First-principles data

| Formula | Symmetry | System | Theory | Remark | ¹³C hyperfine tensor eigenvalue with the smallest absolute value [MHz] | A(¹³C) principal value (second largest in magnitude) [MHz] | Principal ¹³C hyperfine coupling constant of largest magnitude [MHz] | Core contribution to A_iso(¹³C) [MHz] |
|---|---|---|---|---|---|---|---|---|
| 4H-carborundum | P63mc, #186 | complex of a Si vacancy and O at the C position, 4H polytype, charge +1, spin 3/2, on the hexagonal site of C and the quasi-cubic site of Si, about Cs symmetry, nucleus: C with 4 Si at 1.86 to 1.95 Å, 3.12 Å from the atom with the most spin | HSE06 | a state with opposed spins is lower; not HSE06's ground state | 9.47 | 11.8 | 12.4 | -1.53 |